formula  symmetry  method  result
LaZnBi2  I4/mmm, no. 139  r2SCAN+rVV10  Zn–Bi nearest-neighbor distance 2.86 angstrom; closest Bi–Bi contact distance 3.34 angstrom; La–Bi nearest-neighbor distance 3.40 angstrom
Zr2VFe3  P63/mmc  r2SCAN  closest Fe–Fe contact distance 2.49 angstrom; V–Fe nearest-neighbor distance 2.54 angstrom; Zr–Fe nearest-neighbor distance 2.94 angstrom